DFT results

Q: What does transition-state theory on r2SCAN+rVV10 give for the reaction O-H* + ZrCl4 → O-ZrCl3* + HCl at a full inhibitor layer of (dimethylamino)trimethylsilane (bound by SiMe3(NMe2) + H* → SiC3H9* + C2H7N; 2.8 per nm²) on a-SiO2 slab with 4.1 surface OH per nm² (1.45 nm² supercell, gas pressure 10 Pa) (remark: not checked against measurements; one patch of a glass that a learned potential made; the slab has a lower form; with estimated vibrations)?
A: The Arrhenius activation energy of the reaction from the adsorbed state (250 °C) is 1.07 eV, the log10 of the prefactor of the reaction from the adsorbed state in s⁻¹ (250 °C) is 11.1, the log10 of the rate constant of the reaction from the adsorbed state in s⁻¹ (250 °C) is 0.8, the log10 of the reverse rate constant in s⁻¹ (250 °C) is 10.7 and the log10 of the reaction probability per collision (250 °C) is -11.2.